First-principles data

Task: estimate the r2SCAN result for AlB2-type USi₂.
Answer: Re(ε) at 633 nm -3.1 and dielectric loss factor ε″ at 633 nm wavelength 22

Task: estimate the r2SCAN result for TiAgIn2 in P4/mmm.
Answer: 11 component of the elastic stiffness tensor in Voigt notation 135 GPa, 12 component of the elastic stiffness tensor in Voigt notation 50.8 GPa, 13 component of the elastic stiffness tensor in Voigt notation 73.2 GPa, 33 component of the elastic stiffness tensor in Voigt notation 131 GPa, 44 component of the elastic stiffness tensor in Voigt notation 50.8 GPa and 66 component of the elastic stiffness tensor in Voigt notation 53.4 GPa

Task: estimate the r2SCAN result for MnRh5S8 in F-43m.
Answer: Mn 3d orbital occupancy per atom 5.3, centroid of the occupied Mn 3d PDOS (E_VBM = 0) -3.01 eV, Rh 4d orbital occupancy per atom 7.9, centroid of the occupied Rh 4d PDOS (E_VBM = 0) -2.75 eV, S 3p orbital occupancy per atom 4.5 and centroid of the occupied S 3p PDOS (E_VBM = 0) -4.12 eV

Q: What does r2SCAN give for LaMg2Pt in Cmcm?
A: The computed bandgap is 0.00 eV.

Task: estimate the r2SCAN result for Sc4Ni2PdZn in R-3m.
Answer: color coordinate L* 69, redness (a*) -3, b* 1 and C* value in CIELAB color space 3

Task: estimate the r2SCAN result for Al₂ZnPd₈ in Immm.
Answer: unscreened free-electron (Drude) plasma energy 4.42 eV, smallest principal value of unscreened ħω_p 4.03 eV, −Re(ε)/Im(ε) at a wavelength of 633 nm 0.30, solar absorptance of an opaque sample 36 %, visible light transmittance of a 10 nm film 23 % and spectral extent of optical hyperbolicity 0.00 eV

Q: What does r2SCAN+rVV10 give for Li2Pt(OH)6 in P-3?
A: The B_0 is 52 GPa.

Q: What does r2SCAN give for Zn₂Ca₂GeSi in P6̄m2?
A: The Si 3p orbital occupancy per atom is 4.3 and the DOS-weighted average of E − E_F over occupied Si 3p states is -2.53 eV.

Q: What does r2SCAN+U+rVV10 give for Ti₃LiCl₈ in Cm?
A: The b-axis electron effective mass is 0.75 m_e.

Task: estimate the r2SCAN result for In₅CuSr in P4/mmm.
Answer: magnitude of the Cu quadrupole coupling constant 1.44 MHz and maximum copper nuclear quadrupole resonance (NQR) frequency 0.718 MHz

Task: estimate the r2SCAN result for Bi₂Rh₂La in P4/nmm.
Answer: DOS at E_F 0.58 per eV per atom

Q: What does r2SCAN give for Pt₃Zr₂Hf₃ in P6₃/mcm?
A: The Im ε_inter at ħω = 3 eV is 13 and the Im ε_inter at ħω = 5 eV is 13.